Zr4NbN5 (R-3m) by r²SCAN -> length of lattice vector a 3.221 Å, cell parameter along the c axis 39.31 Å
NbMoCN (P-6m2), Mn replacing Mo (MnMo), 1 out of 8 by r²SCAN -> length of lattice vector a 2.946 Å, cell parameter along the c axis 11.34 Å, average nearest-neighbor distance at the 6-coordinate dopant site 2.152 Å, volume change per atom -0.705 %
C15 YbFe2, Zn replacing Fe (ZnFe), 1 out of 16 by GGA-PBEsol -> length of lattice vector a 7.016 Å, average nearest-neighbor distance at the 6-coordinate dopant site 2.564 Å, volume change per atom 1.617 %
PtGaGe (F-43m) by r²SCAN -> length of lattice vector a 5.968 Å
Zr6AlO (R-3) by r²SCAN -> length of lattice vector a 8.477 Å, cell parameter along the c axis 7.646 Å
WC-type HfS by r²SCAN -> length of lattice vector a 3.393 Å, cell parameter along the c axis 3.435 Å, volumetric mass density 10.21 g/cc, average nearest-neighbor distance ⟨dNN⟩ 2.605 Å, shortest nearest-neighbor distance 2.605 Å; vs experimental value: a = 3.375, c = 3.435 Å (hexagonal)
ordered Mg0.75Zn0.25O (R3m), N replacing O (NO) (site 1 of 8), with 4.17% nitrogen by r²SCAN -> length of lattice vector a 2.966 Å, cell parameter along the c axis 59.62 Å, average nearest-neighbor distance at the 6-coordinate dopant site 2.104 Å, volume change per atom 0.098 %
Ta4Nb4CN3 (P3m1), Sb replacing Ta (SbTa) (site 2 of 4), 1 out of 16 by r²SCAN -> length of lattice vector a 3.107 Å, cell parameter along the c axis 19.80 Å, average nearest-neighbor distance at the 3-coordinate dopant site 2.721 Å, volume change per atom 1.186 %